Calculated properties

formula, space group, system, theory, result
1T-ZrTe2 (0001) surface, "P-3m1, #164", -, RPBE, H adsorption energy (RPBE) 0.96 eV; E_ads of CO (RPBE) -0.01 eV; relative adsorption energy E_ad(H) − E_ad(CO) at the RPBE level 0.97 eV
SnCuMg (0 0 1) surface, "P4/nmm, #129", -, RPBE, H adsorption energy (RPBE) 0.37 eV
Au4La3Ge4 (1 1 4) surface, "Immm, #71", -, RPBE, H adsorption energy (RPBE) -0.14 eV
Co4FeMnGe2 (11-20) surface, "R-3m, #166", -, RPBE, H adsorption energy (RPBE) -0.67 eV; N adsorption energy (RPBE) -0.51 eV; difference in energy of adsorption (H minus N) at the GGA-RPBE level -0.16 eV
Pd2AcSi2 (1 0 3) surface, "I4/mmm, #139", -, RPBE, H adsorption energy (RPBE) -0.32 eV; E_ads of CO (RPBE) -0.91 eV; relative adsorption energy E_ad(H) − E_ad(CO) at the RPBE level 0.58 eV
TmNi4In, F-43m, (100) surface, RPBE, H adsorption energy (RPBE) -0.49 eV; N adsorption energy (RPBE) -0.09 eV; difference in energy of adsorption (H minus N) at the GGA-RPBE level -0.40 eV
Al2NpSi2 (11-20) surface, "P-3m1, #164", -, RPBE, H adsorption energy (RPBE) -0.54 eV; E_ads of CO (RPBE) -0.76 eV; relative adsorption energy E_ad(H) − E_ad(CO) at the RPBE level 0.22 eV
CoUAs2 (0 0 1) surface, "P4/nmm, #129", -, RPBE, H adsorption energy (RPBE) 0.12 eV; N adsorption energy (RPBE) -1.24 eV; difference in energy of adsorption (H minus N) at the GGA-RPBE level 1.37 eV
Zr5Te4 (1 1 0) surface, "I4/m, #87", -, RPBE, H adsorption energy (RPBE) -0.41 eV
SnTiSb (1 0 1) surface, "Pnma, #62", -, RPBE, H adsorption energy (RPBE) -0.25 eV
ordered TmNi2In0.5Ga0.5 (0 0 1) surface, "Pmm2, #25", -, RPBE, H adsorption energy (RPBE) -0.22 eV; N adsorption energy (RPBE) -0.35 eV; difference in energy of adsorption (H minus N) at the GGA-RPBE level 0.14 eV
rock-salt ZrAs (1 0 0) surface, -, -, RPBE, H adsorption energy (RPBE) 0.37 eV; E_ads of CO (RPBE) -0.68 eV; relative adsorption energy E_ad(H) − E_ad(CO) at the RPBE level 1.06 eV
Mg2Pt2BiSb, I-42d, (112) surface, RPBE, H adsorption energy (RPBE) -0.30 eV; E_ads of CH3 (RPBE) 0.64 eV; relative adsorption energy E_ad(H) − E_ad(CH3) at the RPBE level -0.94 eV
EuPb2Sb2, P-3m1, (0001) surface, RPBE, H adsorption energy (RPBE) 1.44 eV
In2Tm (3 1 1) surface, "Cmmm, #65", -, RPBE, H adsorption energy (RPBE) -0.46 eV
BiAc2Te (0 0 1) surface, "I41/amd, #141", -, RPBE, H adsorption energy (RPBE) 0.22 eV; E_ads of CO (RPBE) -0.43 eV; relative adsorption energy E_ad(H) − E_ad(CO) at the RPBE level 0.64 eV